DFT results

α-quartz SiO₂, B on the Si site, charge -1, atom: Si with 4 O at 1.58 to 1.64 Å, 2.9 Å from the defect by r2SCAN ΔSCF (remark: such values missed their lab check; the frozen core may make Si's shifts 10 to 20% too large) → Si 2p core-level binding energy shift from the defect-free crystal -1.22 eV, initial-state term of ΔEB(Si 2p) (defective minus perfect crystal) -1.19 eV, core-hole screening component of the silicon 2p XPS chemical shift vs. the defect-free crystal -0.03 eV